Simulation summary

compound & space group & case & theory & remark & result \\
\hline
H3PO4-mediated Zr–O bond scission in the ZrO2 model cluster ZrF3-OZr(OH)3 in water & - & microsolvated by 3 extra waters, 1 mol/L etchant, metal binds the entering ligand first & ωB97M-V/C-PCM//B3LYP-D4 & this method missed its lab check; includes the metal's uptake of water; the metal may hold too few waters; forms with a further bridge, which can be much lower, were left out & Gibbs energy of the third intermediate relative to the separated reactants (with the bond whole and a new group other than water on the metal, 25 °C) -178.0 kJ/mol; Gibbs energy of the fourth transition state relative to the separated reactants (Zr-O breaks, 25 °C) -107.7 kJ/mol; Gibbs energy of the product complex relative to the separated reactants (25 °C) -101.6 kJ/mol \\
V_O defect in amorphous Ga-Zn oxide, Ga/Zn = 5/1 & - & site mean & DD-PBE0 & a learned potential made the glass; not checked against measurements & lowest single-hop barrier (charge +2, the vacancy moves) 0.76 eV \\
bare tungsten(110) & - & reaction TaCl5 → TaCl4* + Cl* at a full inhibitor layer of butanethiol (bound by BuSH → C4H9* + S* + ½ H2; 2.7 per nm²), less one molecule per cell,, in-plane cell area 1.48 nm² & optB88-vdW//r2SCAN+rVV10 & not checked against measurements; the inhibitors move aside, over an unknown barrier & reaction energy (from the separated reactants to the adsorbed products) -2.73 eV \\
bare copper(111) & - & full inhibitor layer of trichloro(propyl)silane (bound by Si(nPr)Cl3 → SiC3H7Cl2* + Cl*), surface cell area 1.48 nm², 2.0 molecules nm⁻² & r2SCAN+rVV10 & - & mean length of the Si-Cu bonds to the surface 2.43 Å; mean length of the Cl-Cu bonds to the surface 2.62 Å; mean Bader charge of a molecule's largest adsorbed fragment -0.13 e; change in the cell's dipole moment from the uninhibited surface (positive if its positive end points outward) 0.34 e Å \\
CHNH(ads) → CH(ads) + NH(ads) on mixed-terminated (Al/Ni) NiAl(110) & - & - & harmonic transition-state theory on RPBE//rev-vdW-DF2 & - & log10 of the forward rate constant in s⁻¹ (200 °C) 3.7; log10 of the forward rate constant in s⁻¹ (300 °C) 5.3; log10 of the forward rate constant in s⁻¹ (400 °C) 6.5; log10 of the backward rate constant in s⁻¹ (300 °C, per site at unit coverages) 2.0 \\
amorphous InGaZnO4 & - & Ga atom (with a share of the trapped electrons; neighbours O at 1.87, 1.90 and 1.93 Å; nearest metal Zn at 2.62 Å; 1.82 Å from the defect) at an O vacancy (charge 0; the missing O was bonded to 1 Ga and 3 Zn; nearest metals Zn at 1.7 Å, Zn at 1.8 Å, Ga at 1.8 Å, Zn at 2.6 Å and In at 3.4 Å) & r2SCAN & a learned potential made the glass & gain of s electrons in the atom's sphere (relative to the same atom without the defect) 0.07 \\
cubic Hg4Pt & Im-3m & relaxed using the r2SCAN functional & HSE06 + Boltzmann transport with a constant mean free path & not checked against measurements & transverse orbital magnetoresistance Δρ/ρ (averaged over three axes, with field times mean free path at 100 T nm) 2.5 %; transverse orbital magnetoresistance Δρ/ρ (averaged over three axes, with field times mean free path at 1000 T nm) 120 %; longitudinal orbital magnetoresistance Δρ/ρ (averaged over three axes, with field times mean free path at 100 T nm) 1.4 %; longitudinal orbital magnetoresistance Δρ/ρ (averaged over three axes, with field times mean free path at 1000 T nm) 25 % \\
a single Ni adatom on Si(100)-(2×1), with one Cl on each dimer atom & - & - & rev-vdW-DF2 & the same calculation in r2SCAN+rVV10 missed its lab check on barriers; it lies within the top layers, so is no ordinary adatom & hopping diffusion barrier in the easiest direction 1.108 eV; hopping diffusion barrier in the second easiest direction 1.138 eV \\